DFT results

1. tetragonal Pt2Sc2Ba (I4/mmm, tetragonal), Zr at the Sc position, 1/10 substitution: r2SCAN+SOC (remark: doubtful: the average over energy may be far from the value at the Fermi level itself, and can even change the other way) N(E) within ~0.4 eV of E_F 0.765 states/eV per atom
2. tetragonal Cr2LaP2 (I4/mmm, tetragonal): DFT-PBEsol lattice parameter along the a axis 3.751 Å, lattice constant c 11.63 Å, theoretical density 6.186 g/cm³, average nearest-neighbor distance 2.448 Å, shortest interatomic distance d_min 2.285 Å
3. beta-MoSi2 (P6222), Ge substituting for Mo, 1 in 9: DFT-PBEsol calculated HOMO-LUMO energy gap ΔE_HL 0.000 eV
4. orthorhombic Pb3SnSe2Te2 (Imm2, orthorhombic): DFT-r2SCAN V/N 31.9 Å3/atom